{"formula": "the gas-phase oxidative addition CoCp(CO) + CH3CH2I → Co(C2H5)CpI(CO)", "xc": "ωB97M-V//ωB97X-D3(BJ)", "remark": "this method missed its lab check on activation energies; backside and radical paths weren't searched", "activation enthalpy ΔH‡ at 298 K for the triplet pathway from isolated reactants [kJ/mol]": 55.7}
{"formula": "gas-phase reaction Hf(CH3)2Cp2 + Si(NH2)4 → Hf(NHSi(NH2)3)(CH3)Cp2 + CH4", "case": "second reactant: a molecular model of an amino group; surface modeled: silicon nitride", "xc": "r²SCAN-D4//ωB97X-D3(BJ)", "remark": "not checked against measurements", "activation enthalpy at 298 K relative to the separated reactants on the singlet surface [kJ/mol]": 52.4}
{"formula": "gas-phase reaction Al(CH3CH(CH3)O)I2 → Al(CH3)I2 + CH3CHO", "xc": "RPBE//PBE0-D3(BJ)", "remark": "the same calculation in ωB97M-V missed its lab check on main-group barriers", "activation enthalpy of an individual reaction step at 298 K [kJ/mol]": 133.8}
{"formula": "the gas-phase reaction Si(NMe2)3(NEt2) → Si(NHEt)(NMe2)3 + C2H4", "xc": "CCSD(T)//PBE0-D3(BJ)", "remark": "not checked against measurements", "single-step barrier height in enthalpy at 298 K [kJ/mol]": 283.5}
{"formula": "the gas-phase reaction Ti(iPr)Cl3 → TiHCl3 + propene", "xc": "PBE0-D3(BJ)", "remark": "not checked against measurements; the saddle lies below the separated products", "single-step barrier height in enthalpy at 298 K [kJ/mol]": 136.3, "Δ‡S (one step, 298 K, 1 bar) [J/(mol K)]": -12}
{"formula": "gas-phase reaction Zr(OMe)3(OiPr) → ZrH(OMe)3 + Me2CO", "xc": "ωB97M(2)//ωB97M-V", "remark": "not checked against measurements; the saddle lies below the separated products", "single-step barrier height in enthalpy at 298 K [kJ/mol]": 184.6}
{"formula": "gas-phase reaction Pt(acac)2 → Pt(acac)(CH3) + CH3C(O)CHCO", "case": "acac: acetylacetonate", "xc": "r²SCAN-D4//PBE0-D3(BJ)", "remark": "the same calculation in ωB97M-V missed its lab check on main-group barriers; the saddle lies below the separated products; a bond opens before this saddle, over an unknown barrier", "activation enthalpy of an individual reaction step at 298 K [kJ/mol]": 173.0}
{"formula": "the gas-phase reaction TiCl3(OMe) → TiHCl3 + HCHO", "xc": "r²SCAN-D4//PBE0-D3(BJ)", "remark": "not checked against measurements; the saddle lies below the separated products", "single-step barrier height in enthalpy at 298 K [kJ/mol]": 271.2}
{"formula": "the gas-phase reaction SeH(NiPr2) → Se + HNiPr2", "xc": "r²SCAN-D4//PBE0-D3(BJ)", "remark": "not checked against measurements; the products need a change of spin", "single-step barrier height in enthalpy at 298 K [kJ/mol]": 120.7}
{"formula": "gas-phase reaction Ge(OEt)4 + H2O → Ge(OH)(OEt)3 + EtOH", "xc": "PBE0-D3(BJ)", "remark": "not checked against measurements; the barrier from the reactants' complex may be much higher", "enthalpy of activation at 298 K (one step, relative to separated reactants) [kJ/mol]": 47.1, "ΔS‡ (298 K, 1 bar), one step, relative to separated reactants [J/(mol K)]": -165}
{"formula": "gas-phase reaction InMe2Cl + NH3 → InMeCl(NH2) + CH4", "xc": "r²SCAN-D4//PBE0-D3(BJ)", "remark": "not checked against measurements; the barrier from the reactants' complex may be much higher", "enthalpy of activation at 298 K (one step, relative to separated reactants) [kJ/mol]": 67.5}
{"formula": "gas-phase reaction BH3 + HF → BH2F + H2", "xc": "ωB97M-V//PBE0-D3(BJ)", "remark": "not checked against measurements; the barrier from the reactants' complex may be much higher", "enthalpy of activation at 298 K (one step, relative to separated reactants) [kJ/mol]": 34.4, "activation Gibbs energy ΔG‡ at 298 K and 1 bar for a single step, with separated reactants as the zero of energy [kJ/mol]": 71, "activation Gibbs energy ΔG‡ at 500 K and 1 bar for a single step, with separated reactants as the zero of energy [kJ/mol]": 97, "activation Gibbs energy ΔG‡ at 700 K and 1 bar for a single step, with separated reactants as the zero of energy [kJ/mol]": 124}